First-principles data

the transition state of the gas-phase oxidative addition IrH(PF3)3 + NH3 → IrH2(NH2)(PF3)3 (triplet path) was studied in ωB97X-D3(BJ), where its r(N–H) for the bond being broken equals 1.49 Å, its Mayer bond order of the breaking N–H bond equals 0.39, its r_Ir–N (forming bond) equals 2.14 Å, its MBO(Ir···N) for the bond being formed equals 0.43, its r_Ir–H (forming bond) equals 1.73 Å and its MBO(Ir···H) for the bond being formed equals 0.50.